We ran r²SCAN on trigonal Ti9Si2C8 (P-3m1, #164) and found that its ρ_calc is 4.59 g/cc, its signed distance to the hull of all other phases (positive above) is 32 meV atom⁻¹, its E_coh is 6.80 eV per atom and its total DOS at the Fermi energy is 0.23 per eV per atom. We ran r²SCAN on cubic RhBe2Al (Fm-3m, #225) and found that its ρ_calc is 5.65 g/cc, its signed distance to the hull of all other phases (positive above) is 299 meV atom⁻¹, its E_coh is 4.58 eV per atom and its total DOS at the Fermi energy is 0.32 per eV per atom. When monoclinic Sb2Si2O7 (C2/m, #12) is calculated with r²SCAN, the ρ_calc is 4.66 g/cc, the signed distance to the hull of all other phases (positive above) is 138 meV atom⁻¹ and the E_coh is 5.27 eV per atom. When trigonal MgGaOSCl (P-3m1, #164) is calculated with r²SCAN+rVV10, the ρ_calc is 3.33 g/cc, the signed distance to the hull of all other phases (positive above) is 76 meV atom⁻¹ and the E_coh is 4.24 eV per atom.